r2SCAN+rVV10 predicts that Li3ScCl6 (C2) has a heat of formation of -2.28 eV atom⁻¹.